First-principles data

## Ge dangling bond (backed by two Ge and one O) with added O near the interface of GeO2 on Ge(001), 0.8 Å into the Ge from interface 1
HISS results
remark: one site in one model; a metastable level in HSE06; a lower structure may be missing; the passivant also bonds to other atoms; includes a wider rearrangement of the stack; the same calculation in HSE06 missed its lab check
Fermi energy relative to the Ge VBM at which charge states +1 and 0 are equally stable: 0.38 eV